First-principles data

Q: What does G0W0@r2SCAN give for As2B3P (Cmc2_1, No. 36) (start: r²SCAN)?
A: The minimum direct gap from r²SCAN-based G₀W₀ is 1.95 eV and the minimum direct gap minus fundamental gap from G0W0 on top of r2SCAN is 0.03 eV.

Task: estimate the G0W0@r2SCAN result for BrO9Pb2Sb3 (P-3, No. 147) (start: r²SCAN).
Answer: minimum direct gap from r²SCAN-based G₀W₀ 4.02 eV and minimum direct gap minus fundamental gap from G0W0 on top of r2SCAN 0.23 eV

Task: estimate the G0W0@r2SCAN result for InO12P3Ti2 (R-3c, No. 167) (start: r²SCAN).
Answer: minimum direct gap from r²SCAN-based G₀W₀ 4.20 eV and minimum direct gap minus fundamental gap from G0W0 on top of r2SCAN 0.02 eV

Q: What does G0W0@r2SCAN give for ZnInO(BO3) (Pnma) (start: r²SCAN)?
A: The minimum direct gap from r²SCAN-based G₀W₀ is 4.49 eV and the minimum direct gap minus fundamental gap from G0W0 on top of r2SCAN is 0.00 eV.